## BCs2H4 (P21/m)
r2SCAN+rVV10 results
volume: 29.3 Å³ per atom

## FePt14Ti (P4/mmm)
DFT (r2SCAN) results
volume: 15.1 Å³ per atom

## Cs4NaNp3O12 (I4/mmm)
r2SCAN+U results
volume: 17.3 Å³ per atom

## In5MoTi6 (C2/m)
DFT (r2SCAN) results
volume: 18.6 Å³ per atom

## Sr6P3S (P21/c)
r2SCAN+rVV10 results
volume: 31.9 Å³ per atom

## InGeS3 (C2/m)
r2SCAN+rVV10 results
volume: 22.6 Å³ per atom

## Ta4FeP (P4/mcc)
DFT (r2SCAN) results
volume: 15.6 Å³ per atom

## ordered CaRhAs0.5P0.5 (Pmc21)
DFT (r2SCAN) results
volume: 20.0 Å³ per atom